With rev-vdW-DF2, we obtain for the dissociation of MoOI₃* into MoOI₂* and I* on Si-terminated hexagonal MoSi₂(101̄1) a dTS(Mo-I), breaking bond of 3.29 Å, a magnitude of the TS imaginary frequency with the slab atoms held fixed of 33 cm-1, a net Bader charge on the adsorbate in the activated complex of -1.57 e and a ZPE correction to the forward barrier of -0.01 eV.